Calculated properties

1. Ga2Ba3GeSi (Imm2): r2SCAN meta-GGA absorptive part of the interband relative permittivity at 0.5 eV 5.3, absorptive part of the interband relative permittivity at 0.75 eV 8.3, absorptive part of the interband relative permittivity at 1 eV 11, absorptive part of the interband relative permittivity at 1.25 eV 13, absorptive part of the interband relative permittivity at 1.5 eV 12, absorptive part of the interband relative permittivity at 2 eV 14
2. Ni2ZrP2 (P-3m1): r2SCAN meta-GGA mean local plus induced spin moment per Ni atom 0.24 Bohr magnetons
3. KAu(SO4)2 (C2/c): r2SCAN meta-GGA EFG tensor eigenvalue V_zz for K -0.68 ×10²¹ V/m², electric field gradient asymmetry η at the potassium nucleus 0.30, magnitude of C_Q(K) 0.997 MHz, K NQR frequency ν_NQR (highest line) 0.506 MHz, EFG tensor eigenvalue V_zz for S -6.01 ×10²¹ V/m², electric field gradient asymmetry η at the sulfur nucleus 0.57
4. FeNaKO3 (C2/c): r2SCAN+U number of electrons in occupied 3p states per K atom 6.0, occupied K 3p band center relative to the valence band maximum -12.02 eV, number of electrons in occupied 3d states per Fe atom 5.7, occupied Fe 3d band center relative to the valence band maximum -5.01 eV, number of electrons in occupied 2p states per O atom 5.1, occupied O 2p band center relative to the valence band maximum -2.15 eV
5. WNbBa2O6 (Fm-3m): r2SCAN+U average atomic basin volume of barium from Bader analysis 21.4 Å3, average atomic basin volume of niobium from Bader analysis 9.0 Å3, average atomic basin volume of tungsten from Bader analysis 12.2 Å3, average atomic basin volume of oxygen from Bader analysis 12.5 Å3
6. SrIn2CrBr6 (P-1): r2SCAN+U+rVV10 mean atomic volume 32.8 A^3/atom
7. Ga4AuPdSr2 (Amm2): r2SCAN meta-GGA average atomic basin volume of strontium from Bader analysis 19.8 Å3, average atomic basin volume of palladium from Bader analysis 23.1 Å3, average atomic basin volume of gold from Bader analysis 26.5 Å3, average atomic basin volume of gallium from Bader analysis 22.0 Å3
8. Au3Ni4YO12 (Im-3): r2SCAN+U N_4d(E_F) of Y in states/(eV·Y atom) 0.015, N_3d(E_F) of Ni in states/(eV·Ni atom) 0.21, N_5d(E_F) of Au in states/(eV·Au atom) 0.087, N_2p(E_F) of O in states/(eV·O atom) 0.18